First-principles data

r2SCAN meta-GGA predicts that AuSn (space group Pnma) has a superconducting T_c for a Coulomb pseudopotential of 0.10 of 3.4 K and a superconducting T_c for a Coulomb pseudopotential of 0.16 of 1.9 K.
r2SCAN meta-GGA predicts that Sc8CN3 (space group R-3m) has a superconducting T_c for a Coulomb pseudopotential of 0.10 of 0.00 K and a superconducting T_c for a Coulomb pseudopotential of 0.16 of 0.00 K.
r2SCAN meta-GGA gives LaPtGe (space group I4_1md) a superconducting T_c for a Coulomb pseudopotential of 0.10 of 7.1 K and a superconducting T_c for a Coulomb pseudopotential of 0.16 of 4.7 K.
r2SCAN meta-GGA gives Ca3Ni7B2 (space group R-3m) a superconducting T_c for a Coulomb pseudopotential of 0.10 of 0.00 K and a superconducting T_c for a Coulomb pseudopotential of 0.16 of 0.00 K.
PBEsol with spin–orbit coupling gives LaPtIn (space group P-62m) a superconducting T_c for a Coulomb pseudopotential of 0.10 of 0.69 K and a superconducting T_c for a Coulomb pseudopotential of 0.16 of 0.13 K.
PBEsol with spin–orbit coupling gives Pt5SnP (space group P4/mmm) a superconducting T_c for a Coulomb pseudopotential of 0.10 of 0.59 K and a superconducting T_c for a Coulomb pseudopotential of 0.16 of 0.13 K.
r2SCAN meta-GGA gives LaGe5 (space group Immm) a superconducting T_c for a Coulomb pseudopotential of 0.10 of 9.2 K and a superconducting T_c for a Coulomb pseudopotential of 0.16 of 6.4 K.
r2SCAN meta-GGA gives Pt3In7 (space group Im-3m) a superconducting T_c for a Coulomb pseudopotential of 0.10 of 0.00 K and a superconducting T_c for a Coulomb pseudopotential of 0.16 of 0.00 K.
PBEsol with spin–orbit coupling gives Hf2V3Co (space group R-3m) a superconducting T_c for a Coulomb pseudopotential of 0.10 of 0.00 K and a superconducting T_c for a Coulomb pseudopotential of 0.16 of 0.00 K.
r2SCAN meta-GGA gives BaCuAl2 (space group Cmcm) a superconducting T_c for a Coulomb pseudopotential of 0.10 of 0.92 K and a superconducting T_c for a Coulomb pseudopotential of 0.16 of 0.17 K.
PBEsol with spin–orbit coupling gives Sc3Ir2PdSn3 (space group P-62m) a superconducting T_c for a Coulomb pseudopotential of 0.10 of 0.00 K and a superconducting T_c for a Coulomb pseudopotential of 0.16 of 0.00 K.
r2SCAN meta-GGA gives ScRhGa5 (space group P4/mmm) a superconducting T_c for a Coulomb pseudopotential of 0.10 of 0.47 K and a superconducting T_c for a Coulomb pseudopotential of 0.16 of 0.00 K.